Calculations on rhombohedral ErAl3Ge3 (R-3) with HSE06 yield an energy of formation of -0.33 eV/atom.
With r2SCAN+rVV10, we obtain for trigonal Mg2Ga2S5 (P-3m1) a lattice thermal conductivity along a at 300 K by the Boltzmann equation in r2SCAN of 14.17 W/(m K), a lattice thermal conductivity along b at 300 K by the Boltzmann equation in r2SCAN of 14.17 W/(m K), a lattice thermal conductivity along c at 300 K by the Boltzmann equation in r2SCAN of 1.49 W/(m K), a free path beyond which half of the heat is carried at 300 K by the Boltzmann equation in r2SCAN of 42.7 nm, a mean lattice thermal conductivity with one isotope of each element at 300 K by the Boltzmann equation in r2SCAN of 10.20 W/(m K) and a share of the heat-carrying phonons' scattering that is by four-phonon collisions at 300 K by the Boltzmann equation in r2SCAN of 7.1 %.
Calculations on triclinic perovskite BiNiO3 with r2SCAN+U yield a bulk modulus of 126 GPa.
With r²SCAN, we obtain for R-Nb2O5 (C2/m) (temperature: 80) a lattice thermal conductivity along c at 80 K by the Boltzmann equation in r2SCAN of 57.83 W/(m K).